Calculated properties

[HSEsol] GdLa2O3 (space group P-3m1), (10-10) surface plane, slab thickness = 6.1 Å: calculated electronic band gap = 0.00 eV